Computed values

Calculations on a (001)-oriented Co2PrGe2 surface (space group I4/mmm, No. 139) with r2SCAN yield an adsorption energy of whole CH4 in r2SCAN of -0.13 eV. Calculations on the (010) surface of CrB-type YSi (space group Cmcm) with r2SCAN yield an adsorption energy of whole CH4 in r2SCAN of -0.15 eV. Calculations on the (121) surface of Sc3Cu4Si4 (space group Immm) with r2SCAN yield an adsorption energy of whole CH4 in r2SCAN of -0.25 eV. With r2SCAN, we obtain for a (100)-oriented Ni2TbSb2 surface (space group P4/nmm, No. 129) an adsorption energy of whole CH4 in r2SCAN of -0.27 eV. Calculations on a (10-12)-oriented SnCu2Th surface (space group P63/mmc, No. 194) with r2SCAN yield an adsorption energy of whole CH4 in r2SCAN of -0.27 eV. Calculations on a (001)-oriented InRh2La2 surface (space group P4/mbm, No. 127) with r2SCAN yield an adsorption energy of whole CH4 in r2SCAN of -0.15 eV and an energy of CH4's fragments side by side in r2SCAN of 0.44 eV. Calculations on a (131)-oriented IrThGe2 surface (space group Cmcm, No. 63) with r2SCAN yield an adsorption energy of whole CH4 in r2SCAN of -0.25 eV. Calculations on a (001)-oriented SnNi2Sc2Sb surface (space group P-4m2, No. 115) with r2SCAN yield an adsorption energy of whole CH4 in r2SCAN of -0.21 eV.